Within r2SCAN+rVV10, the reaction B-N + NH3 → B-NH2 + H-N of one molecule with one B-N bond in amorphous sp²-bonded BN (at one 1.47 Å bond picked as typical, with the attacked B bonded to 3 N, and the leaving N to 3 B at angles of 110° and 122° to the bond, in the product) (remark: the glass is a bond-switching model; other bonds change too; the attacked bond doesn't fully break) is found to have a partial charge of the attacked boron from Bader analysis of 2.26 e, a net Bader charge on the departing N of -1.93 e, a Bader charge of the molecule-derived N of -1.55 e and a QTAIM charge of the transferred H atom of 0.44 e.